Calculated properties

1. W diffusion along the coincidence interface of Ru(0001) with Si-terminated 3C-SiC(111), matched at 4:3 surface cells, rotated by 30°, SiC strained by 1.4% and 1.4%: RPBE (remark: the same calculation in r2SCAN missed its lab check; an idealized interface) energy of the substitutional W above the most stable state of W there 0.00 eV, energy of the pair of substitutional W and a vacancy on Ru sites above the most stable state of W there 1.94 eV